We ran r2SCAN+rVV10 on the band of the O-H stretch of OH bonded to Si (one mode per cell) at the reacting site before the step O-SiMe3* + MgCp2 → O-Mg(C5H5)* + Si(C5H5)Me3 (earlier: SiMe3(NMe2) binds at O-H and loses NMe2 as HNMe2) on (101) surface of α-cristobalite SiO₂ with 4.9 Q³ silanols/nm² (1.6 nm² cell) and found that its mean internuclear distance r of the bonds taking part in the stretch is 0.963 angstrom and its bond-projected interatomic force constant in Cartesian coordinates is 48.9 eV/Å².
We ran HSE06 on r2SCAN+rVV10 geometries on rock salt ZnO with Li on 4.17% of the cation sites and compensating vacancies on 2.08% of the O sites (stress-free, one quasi-random Zn46Li2O47 cell) (remark: the same calculation in r2SCAN+rVV10 missed its lab check) and found that its total energy difference with respect to the wurtzite phase is 229.9 meV per formula unit.
When the gas-phase formation of Sn(CH₃CH₂O)Cl₃ and HCl from SnCl₄ and CH₃CH₂OH by protonolysis is calculated with ωB97X-D3(BJ), the Δ‡S at 298 K and 1 bar (singlet PES, referenced to separated reactants) is -161.0 J/(mol K) and the zero-point energy correction to the activation enthalpy from separated reactants (singlet pathway) is -8.5 kJ/mol.
We ran transition-state theory on HSE06-D3(BJ)//r2SCAN+rVV10 with a ωB97M-V cluster correction on the reaction SiH3CH3(g) → SiH3* + CH3* (dissociative adsorption) at the two atoms of the upper terrace's last dimer (bare Si and bare Si) on otherwise H-covered Si(001)-(2×1) with SB steps (rebonded) (4.73 nm² cell) (remark: r2SCAN+rVV10 missed its lab check on barriers; a bare dimer is flat rather than buckled in some state) and found that its base-10 logarithm of the per-site rate (s⁻¹, per free site) of barrier crossing from the gas at 1 Torr and 400 °C is -5.5, its base-10 logarithm of the per-site rate (s⁻¹, per free site) of barrier crossing from the gas at 1 Torr and 600 °C is -3.8, its base-10 logarithm of the per-site rate (s⁻¹, per free site) of barrier crossing from the gas at 1 Torr and 800 °C is -2.7, its base-10 logarithm of the per-site rate (s⁻¹, per free site) of barrier crossing from the gas at 1 Torr and 1000 °C is -1.9, its lg(k/s⁻¹), adsorbed state → TS, at 400 °C is 2.5 and its lg(k/s⁻¹), adsorbed state → TS, at 600 °C is 4.7.
We ran optB86b-vdW on r2SCAN geometries on Co diffusion by exchange with a vacancy in NiSi₂ (Fm3̄m, #225) (on Ni's site, paired with a vacancy of Ni) (remark: not checked against measurements; an upper bound; activation energies built on it missed their lab check) and found that its migration barrier in all three dimensions is 3.61 eV and its highest saddle-point energy for solute jumps, relative to the most stable solute–vacancy pair is 3.54 eV.
When the reaction O-H* + ZnEt2 → O-ZnEt* + C2H6 (first ligand exchange) on hydroxylated rutile SnO2(110), with 4.7 terminal OH and 4.7 bridging OH per nm² (1.29 nm² cell) is calculated with RPBE//r2SCAN+rVV10 (remark: r2SCAN+rVV10 missed its lab check on barriers; charge probably enters the slab's conduction band, so it's sensitive to the k-mesh and method; sensitive to the slab's thickness; the path was followed in a higher electronic state; the surface has already gained unpaired spins), the activation barrier relative to the adsorbed state is 1.03 eV.
When the TS for Cl hopping inward at the tetragonal MoSi₂(112) surface with Si termination (1.2 Cl atoms/nm², between its most stable site up to 2.15 Å deep and that 2.15 to 4.3 Å deep) is calculated with rev-vdW-DF2 (remark: the saddle leads to a state with a displaced host atom), the lower of the two Cl vibrational frequencies perpendicular to the path (host atoms fixed) is 302 1/cm and the Cl vib. freq. (fixed host, higher of 2 modes ⊥ to path) is 387 1/cm.
When the reaction Rh(Me-amd)(CO)2* → Rh(CH3NC(CH3)NCH2)(CO)2* + H* on Rh(111) precovered with 10.2 Si per nm² (1.57 nm² cell, Me-amd: N,N'-dimethylacetamidinate) is calculated with r2SCAN+rVV10//rev-vdW-DF2 (remark: the same calculation in rev-vdW-DF2 missed its lab check on clean surfaces' barriers; the surface itself rearranges; the slab's lower magnetic state isn't used), the barrier height from the adsorbed reactant to the transition state is 1.58 eV.
When the reaction SiH2Cl2* → SiHCl2* + H* on Si-terminated MnP-type RhSi(011) (axes b < a < c) precovered with 8.8 Cl per nm² (1.58 nm² cell) is calculated with harmonic transition-state theory on r2SCAN+rVV10//rev-vdW-DF2 (remark: the same calculation in rev-vdW-DF2 missed its lab check on clean surfaces' barriers; the layer rearranges into a higher form than its reference, and a lower one may exist; an adsorbed state may be short-lived), the log10 of the reverse rate constant in s⁻¹ at 300 °C, per site at unit coverages is 0.5.
When the aqueous conversion of [Ba(C2H5O7P2)(H2O)6]⁻ (tricapped trigonal prismatic, singlet, ligand bound by 3 phosphoryl O, protonated at alcohol O and phosphoryl O) to [Ba(C2H5O7P2)(H2O)6]⁻ (dodecahedral, singlet, ligand bound by 2 phosphoryl O, protonated at alcohol O and phosphoryl O) (ligand, in any protonation state: 1-hydroxyethane-1,1-diphosphonate) is calculated with ωB97M-V/SMD//B3LYP-D4 with 12 explicit outer waters and a learned potential's vibrations (remark: not checked against measurements; unsure by about 10 kJ/mol), the Gibbs energy change under standard-state conditions at 25 °C is 7.0 kJ/mol.
We ran r2SCAN+rVV10 on rescaled rev-vdW-DF2 geometries on substitutional Mo at the Ru site 4.2 Å below the Al/Ru-terminated RuAl(110) surface (remark: the same calculation in rev-vdW-DF2 missed its lab check on pure metals; the slab may have a lower magnetic state) and found that its formation energy of substitutional Mo on the Ru site (referenced to the elemental solids) is 1.13 eV.
We ran r2SCAN meta-GGA on Pd on Ta's site in amorphous Ta50N32O18 (mean over sites) (remark: a learned potential made the glass) and found that its Bader partial charge of palladium is -0.43 e, its Bader volume of Pd is 16.7 Å^3, its magnetic moment of the palladium atom, m(Pd) is 0 μ_B and its shortest interatomic distance from Pd is 2.19 angstrom.
We ran r2SCAN + T-matrix and Boltzmann transport on the point defect Ru_Al in wurtzite AlN (charge -2, 3 unpaired electrons, no free-carrier scattering, 1e20 defects/cm³, averaged over directions) (remark: this method missed its lab check on dopants that give free carriers; the defect's scattering is probably a little low; leaves out scattering by the defect's spin or reorientation) and found that its κ_L (300 K, defect IFC perturbation only) is 147 W/(m K).
When a suspended 0.81 nm diameter [100]-oriented nanowire of OsSi (Pm3̄m, #221) (12 atoms per repeat, as Os6Si6) is calculated with r2SCAN meta-GGA, the fractional coordination loss 1 − ⟨Z⟩/Z_bulk of the ideal cut (neighbors within 3.05 Å) is 31 % and the fraction of undercoordinated atoms in the ideal bulk-cut structure is 83 %.
We ran DFT (PBEsol) on wz-GaN alloyed with As at an anion fraction of 4.17% (stress-free, Ga48N46As2 cell) (remark: not checked against measurements) and found that its static dielectric tensor component ε_11 = ε_22 at constant strain (3 ∥ c) is 10.67 and its static dielectric constant parallel to c at constant strain, ε_∥^S is 12.20.
When the point defect Ir_Al in alpha-Al₂O₃ (R3̄c, #167) (charge -3, spin 1/2, about C1 symmetry, nucleus: O with 3 Al at 1.80 to 1.87 Å and 1 Ir at 2.25 Å, 2.25 Å from the atom with the most spin) is calculated with DD-PBE0 on HSE06 geometries (remark: this charge is never the stable one; the sign means little, as η is near 1), the ¹⁷O quadrupole coupling constant is 1.23 MHz.
When the V_In-Ga_Zn complex in InGaZnO₄ (P2/m, #10) (with its cations ordered, on the In site with 6 O neighbours at a mean 2.19 Å, net spin 2 μB at charge 0 and 1 μB at charge -1) is calculated with HSE06 hybrid DFT (remark: one charge is never the lowest (negative U); the same atoms are lower as another defect), the ΔQ (0/-1) is 3.40 amu^½ Å and the maximum atomic displacement between charge states 0 and -1 is 0.20 angstrom.
We ran HSE06 hybrid DFT on the V_P-C_P complex in zincblende InP (charge +1, spin 1/2, about Cs symmetry, nucleus: P with 4 In at 2.54 to 2.59 Å, 2.54 Å from the atom with the most spin, mean of 2 alike) (remark: this charge is never the stable one; the isotropic part lacks core polarization) and found that its A_iso(³¹P) is 24.6 MHz and its dipolar ³¹P hyperfine coupling T (A∥ = A_iso + 2T) is 8.52 MHz.
When a slab model of the tetragonal ZrO₂ (101) surface (P42/nmc, free-standing, 6 cation layers) (indexed on a 3.6 × 3.6 × 5.2 Å cell, with 2 H2O taken up on each face, doped with 2 Y for Zr and 1 O vacancy per 45 Å² cell, dopants in the middle layers) is calculated with one-shot HSE06 on r2SCAN+rVV10 orbitals and geometries (remark: not checked against measurements), the doping reaction energy (reactant: bixbyite Y₂O₃, by-product: monoclinic ZrO₂) is -0.056 eV per Y.
We ran RPBE on an isolated Fe adatom at the A-type step (square microfacet) of Cu(111) (remark: the same calculation in r2SCAN+rVV10 missed its lab check on metal adatoms) and found that its energy change on adsorbing a free atom at the step's foot (negative if bound) is -2.940 eV.
When the reaction MoO2Cl2* → MoOCl2* + O* on Mo(321) precovered with 7.2 CO per nm² (1.11 nm² cell) is calculated with harmonic transition-state theory on optB88-vdW//rev-vdW-DF2 (remark: the same calculation in rev-vdW-DF2 missed its lab check on clean surfaces' barriers; the layer rearranges into a higher form than its reference, and a lower one may exist; may be too fast, as any rise to the separated fragments isn't counted), the log10 of the reactive sticking coefficient at 300 °C, neglecting site blocking by the layer is 0.0.
When the recoil ejection of SiF from the surface of 2×1 reconstructed Si₀.₅Ge₀.₅(100) surface, each dimer atom bearing one H, with F substituted for H at a density of 1.6 per square nanometre (kick along the outward normal to the group SiF as a whole, which has 1 Si-Si and 2 Si-Ge bonds to the surface and whose Si lies 1.55 Å below the highest atom, 1.22 nm² cell at 0 K, one trajectory after a recoil of 7.872 eV) is calculated with r2SCAN molecular dynamics, the maximum atomic displacement in the slab as the SiF clears the surface is 1.45 angstrom.
When the reaction Ti(N(CH3)2)2Cl2* → Ti(N(CH3)2)Cl2* + N(CH3)2* on Al-terminated Al3Ti(110) precovered with 2.9 N(CH3)2 per nm² (1.4 nm² cell) is calculated with harmonic transition-state theory on r2SCAN+rVV10//rev-vdW-DF2 (remark: the same calculation in rev-vdW-DF2 missed its lab check on clean surfaces' barriers; the layer rearranges into a higher form than its reference, and a lower one may exist; may include the slab's own magnetism; may be too fast, as any rise to the separated fragments isn't counted), the log₁₀ of the forward rate constant k_f (s⁻¹) at 200 °C is 0.7, the log₁₀ of the forward rate constant k_f (s⁻¹) at 300 °C is 2.7 and the log₁₀ of the forward rate constant k_f (s⁻¹) at 400 °C is 4.0.
We ran rev-vdW-DF2 on a bilayer of GaSe-type Ga2SeTe (Se-Ga-Ga-Te from the bottom) on ZrSe2 in AbC AccA stacking (sites lettered from the bottom, anions in capitals, strained to a common lattice) (remark: not checked against measurements; rough, as the gap is nearly or fully closed) and found that its electrostatic potential difference (vacuum above minus vacuum below) is 401.8 mV, its interlayer shear phonon frequency with the layers treated as rigid is 14.2 1/cm and its ω_LBM (rigid layers) is 28.4 1/cm.